{"formula": "KLuO₂", "sg": "R3̄m, rhombohedral", "case": "at T = 600 K", "xc": "r²SCAN", "phonon thermal conductivity along the a axis [W/mK]": 5.8, "lattice thermal conductivity along [010] [W/mK]": 5.8, "lattice thermal conductivity κl in the c direction [W/mK]": 2.0}
{"formula": "Hf₄AlSnC₂", "sg": "P6̄m2, hexagonal", "xc": "PBEsol + spin-orbit coupling", "electrical resistivity at 300 K [μΩ·cm]": 17}
{"formula": "Nb₂Ni", "sg": "I4/mcm, tetragonal", "xc": "r²SCAN", "electrical resistivity at 300 K [μΩ·cm]": 58}
{"formula": "FeCr₂SeS₃", "sg": "Cm, monoclinic", "xc": "r2SCAN+U and HSE06", "ε_inf": 8.90, "vibrational part of the static dielectric constant": 4.67, "optical index n": 2.98, "double refraction": 0.287, "normal-incidence reflectivity from ε∞": 0.248, "electronic polarizability αe [Å³ per formula unit]": 22.1}
{"formula": "Sr₃W₂O₉", "sg": "R3̄c, rhombohedral", "case": "holes", "xc": "HSE06 + spin-orbit coupling", "thermopower at 900 K for a doping level of 1e+18 cm⁻³ [μV/K]": 753, "thermopower at 900 K for a doping level of 1e+19 cm⁻³ [μV/K]": 554, "thermopower at 900 K for a doping level of 1e+20 cm⁻³ [μV/K]": 357, "thermopower at 900 K for a doping level of 1e+21 cm⁻³ [μV/K]": 165}
{"formula": "Ag₅ScF₈", "sg": "C2, monoclinic", "xc": "HSE", "ε_inf": 2.85, "optical index n": 1.69, "double refraction": 0.051, "normal-incidence reflectivity from ε∞": 0.066, "electronic polarizability αe [Å³ per formula unit]": 18.6}
{"formula": "In3AsTeSe2", "sg": "Cm", "xc": "r2SCAN + spin-orbit coupling", "remark": "The undoped crystal's own electrons and holes change the coefficient by 10 μV/K or more up to 10¹⁹ per cm³ at 900 K, and the second set's often at heavier doping and lower temperature too. Those values hang on the gap, and on giving electrons and holes the same relaxation time. r2SCAN usually makes a gap too narrow. HSE06 gives these bands a gap of 1.10 eV", "thermoelectric power of the undoped crystal at 600 K with density-of-states scattering [μV/K]": -565, "thermoelectric power of the undoped crystal at 900 K with density-of-states scattering [μV/K]": -364}
{"formula": "Ir2P", "sg": "Fm-3m", "xc": "r²SCAN", "highest phonon energy ħω_max [meV]": 54}